{"compound": "amorphous SiO2 after drying, with 1.4 free OH/nm² and exposed, strained Si centers", "system": "C atom (bonded to 3 H and O) of intact adsorbed SiMe3(OMe), θ = 0.69 nm⁻²", "method": "r²SCAN ΔSCF on r²SCAN+rVV10 geometries", "remark": "not checked against measurements; one small patch, and a learned potential made the glass; the surface is metastable, as it has a lower form", "core-level C 1s binding-energy shift (relative to C bonded to 3 H and O in gaseous SiMe3(OMe)) [eV]": 1.06, "initial-state part of the C 1s shift (relative to C bonded to 3 H and O in gaseous SiMe3(OMe)) [eV]": 1.88, "final-state (screening) part of the C 1s shift (relative to C bonded to 3 H and O in gaseous SiMe3(OMe)) [eV]": -0.82}